Relaxed structures from a DFT study of the reaction SiH2I2* → SiH2I* + I* on Si-terminated NbSi2(10-12) precovered with 6.5 Br per nm²

They can include metastable forms and reference structures, such as a clean host or a free molecule. Learned potentials proposed many of the starting structures, and made any amorphous part.

A slab (Br10Nb27Si60), relaxed in rev-vdW-DF2 with the first 45 atoms held:
97
Lattice="14.3393 0 0 -4.658 10.7008 0 0 0 25" pbc="T T F"
Si 10.837 1.617 6
Si 6.56 2.243 6.037
Si -0.275 5.184 6
Si 9.787 5.81 6.037
Si 2.952 8.751 6
Si -1.325 9.377 6.037
Si 13.782 0.504 6.487
Si 2.67 4.071 6.487
Si 5.897 7.638 6.487
Nb 8.364 0.541 6.881
Si 4.105 1.081 6.863
Nb 11.592 4.108 6.881
Si 7.332 4.648 6.863
Nb 0.479 7.674 6.881
Si 10.559 8.215 6.863
Nb 0.284 2.986 7.313
Nb 3.511 6.553 7.313
Nb 6.738 10.12 7.313
Nb 1.702 0.082 7.744
Nb 4.929 3.648 7.744
Nb 8.156 7.215 7.744
Si 9.119 3.031 7.763
Si -1.993 6.598 7.763
Si 1.234 10.165 7.763
Si 12.238 1.901 8.138
Si 1.126 5.468 8.138
Si 4.353 9.035 8.138
Si 6.803 2.023 8.588
Si 2.526 2.649 8.626
Si 10.03 5.59 8.588
Si 5.753 6.216 8.626
Si -1.082 9.157 8.588
Si 8.981 9.783 8.626
Si 9.748 0.911 9.076
Si -1.364 4.478 9.076
Si 1.863 8.045 9.076
Nb 4.331 0.947 9.47
Si 0.071 1.487 9.451
Nb 7.558 4.514 9.47
Si 3.298 5.054 9.451
Nb 10.785 8.081 9.47
Si 6.525 8.621 9.451
Nb 10.589 3.393 9.901
Nb -0.523 6.96 9.901
Nb 2.704 10.526 9.901
Nb 12 0.49 10.291
Si 5.096 3.435 10.328
Nb 0.882 4.052 10.312
Si 8.316 6.997 10.319
Si -2.769 10.592 10.342
Nb 4.116 7.629 10.356
Si 8.227 2.304 10.722
Si 11.388 5.845 10.722
Si 0.29 9.416 10.704
Si 2.752 2.428 11.12
Si 12.861 3.087 11.183
Si 5.873 5.943 11.196
Si 1.74 6.662 11.243
Si 9.178 9.566 11.233
Si 4.967 10.23 11.15
Si -2.178 8.49 11.629
Si 5.774 1.331 11.69
Si 8.953 4.855 11.743
Nb 6.799 8.545 11.944
Nb 0.327 1.384 12.008
Si 10.492 1.872 12.12
Nb 3.501 4.87 12.054
Si -0.814 5.429 12.089
Si 2.465 8.965 12.068
Nb 9.79 7.318 12.447
Nb 6.59 3.732 12.457
Nb 3.301 0.223 12.554
Si 12.326 0.229 12.901
Nb 8.067 0.782 12.87
Nb 11.192 4.36 12.939
Nb -0.014 8.022 12.914
Si 4.523 8.182 12.993
Si 7.427 6.253 13.099
Si 4.259 2.632 13.232
Si 1.222 5.293 13.185
Si -3.839 9.81 13.309
Si 1.045 10.324 13.445
Si 12.879 2.535 13.55
Si 8.951 3.149 13.579
Si -2.265 6.794 13.555
Si 1.866 2.783 13.66
Si 5.546 10.241 13.877
Br 4.218 6.272 14.369
Br -1.406 9.445 14.922
Br 8.674 6.725 15.036
Br 5.645 3.319 15.099
Br 0.963 6.748 15.133
Br 6.958 0.131 15.336
Br 9.616 10.172 15.441
Br 11.883 5.432 15.494
Br 1.726 2.989 15.948
Br 5.877 9.794 16.091
